Computed values

Compound; Symmetry; Case; Method; Remark; Result
SiCl3 adsorbed on the O-precovered (7.7 nm⁻²), Co/Si-terminated CoSi(100) surface; -; 1.17 nm² of surface per periodic cell; rev-vdW-DF2; "the surface itself rearranges; the layer rearranges into a lower form than its reference; the layer has a lower arrangement that the search missed"; "net charge of the adsorbed species by Bader analysis -0.07 e; adsorption-induced work function change 0.31 eV; wavenumber of the stiffest harmonic adsorbate mode 526 cm-1"
m-zirconium oxide; -; As_Zr center, global-minimum configuration found for each charge state; DD-r2SCAN; not checked against measurements; "lowest principal value of the elastic dipole tensor for q = -1, E_F = E_VBM (positive = expansive) 3.6 eV; P_2 (principal elastic dipole components ordered P_1 ≤ P_2 ≤ P_3, positive = expansive), q = -1, E_F = E_VBM 7.4 eV; maximum eigenvalue of the elastic dipole tensor P_ij for q = -1 and E_F = E_VBM (positive = expansive) 12.3 eV"
YAG (Y3Al5O12); Ia-3d; Si on O's site; DFT-HSE06; -; "shortest Si–O bond length, q = 0 1.87 Å; distance of the Si atom from the lattice site, charge 0 0.71 Å; shortest Si–Al bond length, q = -2 2.19 Å; distance of the Si atom from the lattice site, charge -2 0.66 Å"
wurtzite InN; P63mc; P on N's site, with the pure elements as reservoirs; rev-vdW-DF2 with HSE06 band edges; "an unsure finite-size correction; not checked against measurements"; "defect formation energy at mid-gap 0.75 eV; q minimizing the formation energy E_f(q) at E_F = E_g/2 above the VBM 0.00 e"
dried amorphous SiO2 substrate with exposed, strained silicon sites and 1.4 × 10¹⁴ free OH groups per cm²; -; "P atom (in C4H10O3P; bonded to 3 O and C) of reacted BuPO3H2 (split into C4H10O3P (on Si) and H (on O)), surface coverage 0.69 nm⁻²"; r2SCAN+rVV10; "one small patch, and a learned potential made the glass; the surface is metastable, as it has a lower form; other products may be lower"; "shortest P–O bond length 1.48 Å; largest bonded P–O distance 1.59 Å; bond length d(P-C) 1.78 Å; height h above the top non-H atom of the adsorbate-free slab 1.2 Å"
(30-31) twin boundary in WC-type TaN; -; -; DFT-r2SCAN; -; radius of the largest empty sphere, measured to the nearest atom center 2.17 Å
gaseous RuO2F2; -; name: difluorodioxoruthenium; binary-encounter-Bethe (BEB) theory on Hartree-Fock orbitals with an ωB97M-V threshold; "not checked against measurements; its ionization threshold is unsure; Hartree-Fock's electronic state may differ from DFT's"; "rate coefficient for ionization by electron impact (Maxwell–Boltzmann distribution, k_BT_e = 2 eV) 3.3e-17 m³/s; rate coefficient for ionization by electron impact (Maxwell–Boltzmann distribution, k_BT_e = 3 eV) 4.1e-16 m³/s; rate coefficient for ionization by electron impact (Maxwell–Boltzmann distribution, k_BT_e = 5 eV) 4.1e-15 m³/s; rate coefficient for ionization by electron impact (Maxwell–Boltzmann distribution, k_BT_e = 10 eV) 3.2e-14 m³/s"
clean Si(001)-2×1, with one Ga atom in the nearest like top site that isn't bonded to the site; -; reaction Si2H6(g) → Si2H5* + H* (dissociative adsorption) at the two atoms of one dimer (bare Si and bare Si), 2.36 nm² cell; HSE06-D3(BJ)//r2SCAN+rVV10; r2SCAN+rVV10 missed its lab check on barriers; "activation barrier relative to the adsorbed state 0.20 eV; transition-state energy relative to the separated reactants -0.57 eV; barrier for the reverse reaction 2.18 eV; maximum uphill energy along the reaction pathway, from any state to any later one 0.20 eV"
Cu2O(100) with 5.6 bridging OH per nm² (a model of copper's native oxide); -; "reaction C4H12NOSi* + H* → C4H13NOSi at a full inhibitor layer of bis(dimethylamino)dimethylsilane (bound by SiMe2(NMe2)2 + H* → SiC4H12N* + C2H7N; 1.4 per nm²), 1.43 nm² cell"; transition-state theory on rev-vdW-DF2//r2SCAN+rVV10; "r2SCAN+rVV10 missed its lab check on layers' densities and losses; a higher saddle may lie on the way; the saddle may be that of another motion"; "E_a(forward, 250 °C) in the Arrhenius rate law 2.00 eV; decadic logarithm of the rate constant for the forward step in s⁻¹ at 250 °C -6.8; log10 of the reverse rate constant in s⁻¹ at 250 °C 11.3"
reaction SiH2I2(a) → SiH2I(a) + I(a) on RhSi(011) in the MnP structure with Si termination (axes b < a < c); -; -; r2SCAN+rVV10//rev-vdW-DF2; "the same calculation in rev-vdW-DF2 missed its lab check; it probably has a faster way to split"; "activation energy (E_a) relative to the adsorbed reactant state 0.56 eV; energy of the activated complex relative to the reactant in the gas phase -0.27 eV"
magnesium-doped ZrO2 in the polar Pca2_1 phase, Mg on 3.12% of cation sites with compensating V_O on 1.56% of O sites; -; (001)-oriented film at -2% biaxial strain, single Zr31MgO63 special quasirandom structure; r2SCAN+rVV10; -; "mean Born charge of magnesium 2.27 e; mean Born charge of zirconium 5.35 e; mean Born charge of oxygen -2.67 e"
L12 Al3Li(111) under a thin melt-quenched Al2O3 layer; -; layer of 50 atoms per nm², mean of 2 samples, 111 Å² surface cell; LAK + Boltzmann transport; "the same calculation in r2SCAN missed its lab check on pure metals; a learned potential made the layer"; "1 - p (0 for a specular surface) 0.886; thickness-normalized surface resistivity contribution, Δρ·t per surface, thick film 13.07 μΩ cm nm"
the product complex of the gas-phase oxygen transfer RuOF4 + CO → RuF4 + CO2; -; singlet; ωB97X-D3(BJ); -; "entropy change from the isolated reactants at 298 K and 1 bar -107.7 J/(mol K); bond length d_O–O of the additional intermolecular bond between the reactants 2.32 Å; Mayer bond index of the additional O–O bond between the reactant fragments 0.22; Σq_Hirshfeld (atoms of reactant 1) -0.28 e"
bare Cu(111) surface versus a methylated amorphous SiO2 surface used to model SiOCH, with 2.8 Si-CH3 and 1.4 OH per nm²; -; "initial uptake of bis(cyclopentadienyl)ruthenium after the inhibitor pyridine (100 Pa; a full layer wherever it stays), precursor pressure at the surface 10 Pa"; transition-state theory on r2SCAN+rVV10 (no better than guessing on published processes); "this method missed its lab check on sticking probabilities; first steps on ideal surfaces, not a film's selectivity; one patch of a glass that a learned potential made; the slab may have a lower form; this approach missed its lab check on selectivity; uptake on Cu(111) is rough; uptake on SiOCH may be too low"; "lg of the substrate-to-substrate uptake rate ratio, Cu(111) divided by SiOCH, T = 150 °C -27.7; lg of the substrate-to-substrate uptake rate ratio, Cu(111) divided by SiOCH, T = 250 °C -23.2; lg of the substrate-to-substrate uptake rate ratio, Cu(111) divided by SiOCH, T = 350 °C 11.1"
the gas-phase ligand exchange BBr3 + AlCl3 → BBr2Cl + AlBrCl2; -; -; ωB97X-D3(BJ); -; "singlet TS entropy with respect to the isolated reactants (step 2 of 2, 298 K, 1 bar) -163.9 J/(mol K); vibrational zero-point term in H(TS) − H(separated reactants) for elementary step 2 of 2 along the singlet route 1.2 kJ/mol"
InGaZnO4 with an amorphous structure; -; "O atom (bonded to 1 In and 3 Zn; 3.26 Å from the defect) at interstitial H (charge +1; as a hydroxyl; nearest metals Ga at 2.4 Å, Zn at 2.5 Å, Zn at 2.7 Å, Zn at 2.8 Å and Ga at 3.0 Å)"; HSE06 on r2SCAN geometries; "such values missed their lab check; a learned potential made the glass"; ¹⁷O NMR quadrupolar coupling parameter C_Q 1.81 MHz